At the r2SCAN level, BaAl2 [#227] shows a field gradient Vzz (Ba) of 0.00 ×10²¹ V/m², a field gradient Vzz (Al) of 0.93 ×10²¹ V/m², a field gradient's asymmetry (Al) of 0.00, a quadrupole coupling size (Al) of 3.30 MHz and a highest NQR line (Al) of 0.989 MHz.
At the r²SCAN+rVV10 level, SrZrAs2 [R3m] shows a field gradient Vzz (Sr) of -6.14 ×10²¹ V/m², a field gradient's asymmetry (Sr) of 0.00, a quadrupole coupling size (Sr) of 45.3 MHz, a highest NQR line (Sr) of 7.55 MHz, a field gradient Vzz (Zr) of -2.89 ×10²¹ V/m² and a field gradient's asymmetry (Zr) of 0.00.
According to r2SCAN, ThFe2Ge2 [#139] has a field gradient Vzz (Ge) of 8.88 ×10²¹ V/m², a field gradient's asymmetry (Ge) of 0.21, a quadrupole coupling size (Ge) of 42.1 MHz and a highest NQR line (Ge) of 6.99 MHz.
According to r²SCAN+rVV10, C22H28N2O2S2 [#5] has a field gradient Vzz (O) of -18.9 ×10²¹ V/m², a field gradient's asymmetry (O) of 0.84, a quadrupole coupling size (O) of 11.7 MHz, a highest NQR line (O) of 3.17 MHz, a field gradient Vzz (N) of -11.9 ×10²¹ V/m² and a field gradient's asymmetry (N) of 0.08.
According to r2SCAN, UO2(H3PO2)(H2PO2)2 [#19] has a field gradient Vzz (U) of 100 ×10²¹ V/m² and a field gradient's asymmetry (U) of 0.21.
According to r2SCAN, Fe2CoPtN [#123] has a field gradient Vzz (N) of -0.66 ×10²¹ V/m², a field gradient's asymmetry (N) of 0.00, a quadrupole coupling size (N) of 0.326 MHz and a highest NQR line (N) of 0.244 MHz.
According to r²SCAN+rVV10, Rb3Na2TlBi2 [#156] has a field gradient Vzz (Tl) of 0.077 ×10²¹ V/m² and a field gradient's asymmetry (Tl) of 0.00.
According to r2SCAN, V6Mn5Fe [#71] has a field gradient Vzz (Fe) of 0.25 ×10²¹ V/m² and a field gradient's asymmetry (Fe) of 0.28.
According to r2SCAN, LiAu2Zn2 [C2/m] has a field gradient Vzz (Li) of 0.13 ×10²¹ V/m², a field gradient's asymmetry (Li) of 0.01, a quadrupole coupling size (Li) of 0.123 MHz, a highest NQR line (Li) of 0.062 MHz, a field gradient Vzz (Zn) of 1.58 ×10²¹ V/m² and a field gradient's asymmetry (Zn) of 0.82.
At the r²SCAN+rVV10 level, NH4H2PO2 [Cmme] shows a field gradient Vzz (O) of 7.59 ×10²¹ V/m², a field gradient's asymmetry (O) of 0.02, a quadrupole coupling size (O) of 4.70 MHz and a highest NQR line (O) of 1.41 MHz.
At the r2SCAN level, ZrMnAs2 [#129] shows a field gradient Vzz (Zr) of -3.16 ×10²¹ V/m², a field gradient's asymmetry (Zr) of 0.00, a quadrupole coupling size (Zr) of 13.5 MHz, a highest NQR line (Zr) of 4.04 MHz, a field gradient Vzz (Mn) of 4.23 ×10²¹ V/m² and a field gradient's asymmetry (Mn) of 0.00.
According to r2SCAN, Cr5SnS8 [#8] has a field gradient Vzz (Sn) of -22.7 ×10²¹ V/m² and a field gradient's asymmetry (Sn) of 0.71.